DFT results

DFT-HSE06 predicts that Ca4B6O13 (I-43m) has a computed E_gap of 6.73 eV.
DFT-r2SCAN predicts that the hafnium zirconium carbide Hf2ZrC3 (P-3m1) has a crystal density of 10.57 g/cm3, a decomposition energy (negative if stable) of 2 meV per atom, a cohesive energy per atom of 7.96 eV/atom and a DOS at the Fermi level of 0.12 per eV per atom.
r2SCAN, against HSE06's band edges gives interstitial Cu in K2NiF4-type Ca2SiO4 (I4/mmm) a donor depth below Ec of 0.70 eV, a depth of the deepest CTL from the closest band edge of 1.11 eV and an acceptor level above the VBM of 5.43 eV.
r2SCAN+U gives ZnMoO4 (P-1) a shear modulus of 27 GPa and a Young's modulus (Y) of 73 GPa.
the study of a defect (r2SCAN+rVV10, against HSE06's band edges) predicts that an interstitial Fe atom in CdIn4Sb4Se (R3m) has an E_f(defect) at EF = (EV + EC)/2 for the most favorable chemical potentials of 2.12 eV and an energy to form the interstitial from its elemental reservoir at a mid-gap Fermi level of 2.12 eV.
DFT-r2SCAN gives In at infinite dilution in magnesium silicide MgSi23 (Pm-3n) an enthalpy of dissolution per In atom of -0.20 eV, a solution enthalpy ΔH_sol of In at the solid solubility limit of -0.20 eV and a ΔV per In atom of 2.8 Å^3.
r2SCAN+U, scaled to measurement gives calcium perrhenate (CaRe2O8) (P-3m1) a Mn²⁺ emission energy (r2SCAN+U) of 1.80 eV.
band alignment in G0W0 (on r2SCAN's bands) predicts that a (001) slab of lanthanum zirconium tantalum oxide LaZrTa3O11 (C2) (remark: from the mean of two faces 0.9 eV apart) has a quasiparticle ionisation energy (IE) from G_0W_0 of 8.94 eV and an EA (G0W0, most stable surface) of 3.54 eV.
DFT-r2SCAN predicts that the (10-10) surface of Ti3MoGa2 (P-3m1) has a surface formation energy of 2.33 J/m².
r2SCAN+rVV10 gives Cu2GeSeS2 (Imm2) a crystal density of 4.97 g/cm3, a decomposition energy (negative if stable) of 2 meV per atom and a cohesive energy per atom of 3.91 eV/atom.
r2SCAN+rVV10 gives Au2In2TeSe3 (C2) a heat of formation of -0.34 eV/atom.
DFT-r2SCAN gives In8Mo12O47(CO) (P1) (no spin) a heat of formation of -1.95 eV/atom.
DFT-r2SCAN predicts that the manganese rhodium selenide Mn2RhSe4 (C2/m) has a crystal density of 6.45 g/cm3, a decomposition energy (negative if stable) of 76 meV per atom, a cohesive energy per atom of 3.83 eV/atom and a DOS at the Fermi level of 0.29 per eV per atom.
r2SCAN+rVV10 gives ordered Mg0.2Hg0.8Se (I-4m2) a magnetic moment of 0.00 μB per atom.
r2SCAN+rVV10 predicts that 4H-silver has a bulk modulus K of 113 GPa. When Ag (Fm-3m) is measured, the bulk modulus is 100.7 GPa (298 K, isothermal).
DFT-r2SCAN predicts that LuCoAl (Amm2) has a crystal density of 8.64 g/cm3, a decomposition energy (negative if stable) of 32 meV per atom, a cohesive energy per atom of 4.61 eV/atom and a DOS at the Fermi level of 0.55 per eV per atom.
a learned potential, on slabs that it relaxed and DFT didn't predicts that hafnium lead carbide MAX phase has a Wulff-averaged surface energy from slabs optimized by a machine learning interatomic potential without DFT relaxation of 1.93 J/m², an area fraction of the dominant facet family in the Wulff shape (MLIP-relaxed slabs, no DFT relaxation) of 36 %, an equilibrium morphology flatness from MLFF-optimised slabs without DFT re-optimisation of 1.039, a Wulff shape elongation (MLIP-relaxed slabs, no DFT relaxation) of 1 and a sphericity of the equilibrium crystal shape from slabs relaxed with a machine-learning potential rather than DFT of 0.94.
r2SCAN+rVV10 predicts that Pd4Sb3Te5 (R3) has a crystal density of 8.28 g/cm3, a decomposition energy (negative if stable) of 14 meV per atom, a cohesive energy per atom of 3.59 eV/atom and a DOS at the Fermi level of 0.43 per eV per atom.
r2SCAN+U, scaled to measurement gives BaSrMgTeO6 (F-43m) a Mn²⁺ emission energy (r2SCAN+U) of 2.14 eV.
DFT-r2SCAN gives Ag2ZnGeTe4 (I-42m) a bulk modulus K of 46 GPa.
DD-RSH-CAM with spin-orbit coupling predicts that ordered Sn0.5Ge0.5Se (Pmc21) has a computed E_gap of 1.04 eV.
r2SCAN, against HSE06's band edges predicts that an interstitial Mg atom in La2O2(O2) (C2/m) has a donor depth below Ec of 3.87 eV.
DFT-r2SCAN predicts that α-tetraphosphorus pentasulfide has a shear modulus of 4 GPa and a Young's modulus (Y) of 10 GPa.
DFT-r2SCAN gives a (130) slab of titanium ruthenium oxide TiRuO4 (Cmmm) a surface formation energy of 1.19 J/m².
DFT-r2SCAN predicts that magnesium zirconate (MgZrO3) (R-3) has a crystal density of 4.70 g/cm3, a decomposition energy (negative if stable) of 73 meV per atom and a cohesive energy per atom of 6.54 eV/atom.
r2SCAN+rVV10 gives the La-Pd-In compound La2Pd2In (P4/mbm) a heat of formation of -0.89 eV/atom.
DFT-r2SCAN gives a (111) slab of B19 Mg0.5Cd0.5 a WF of 3.93 eV.
DFT-r2SCAN predicts that the platinum mercury phosphide Pt5HgP (P4/mmm) has a shear modulus of 57 GPa and a Young's modulus (Y) of 158 GPa.
the study of doping limits (r2SCAN+rVV10, against HSE06's band edges) gives the potassium sodium antimonide KNa2Sb (Fm-3m) an n-type pinning energy below the CBM of 0.41 eV and a p-type dopability limit above the valence band edge of -0.59 eV.
r2SCAN+rVV10 predicts that NaSrP (P-62m) has a magnetic moment of 0.00 μB per atom.
DFT-r2SCAN gives a (20-1) slab of nickel boride Ni5B2 (C2/c) (no spin) a surface formation energy of 2.58 J/m².
DFT-r2SCAN gives the Cu-Ag-Sn compound Cu2AgSn (Fm-3m) an atomic volume of 15.6 Å3/atom.